Rh8CuNi (P4/mmm); DFT-PBEsol; density of states within about 0.2 eV of the Fermi energy: 1.370 states/eV per atom
ordered Mg0.5Hg0.5Se (P-6m2, #187); DFT (LDA); density of states within about 0.2 eV of the Fermi energy: 0.095 states/eV per atom
PbFe6Si (R-3m, #166); WC; density of states within about 0.2 eV of the Fermi energy: 0.822 states/eV per atom; spin polarization near EF: -13.26 %; largest atomic spin magnetic moment: 2.443 μB
CsCl-type InRh (Pm-3m, #221), +1% (110) biaxial strain; AM05; density of states within about 0.2 eV of the Fermi energy: 0.589 states/eV per atom; Fermi-surface average of vF: 3.885 10⁵ m/s; E_strain: 2.015 meV per atom; average in-plane normal stress (+ tensile, − compressive): 2.222 GPa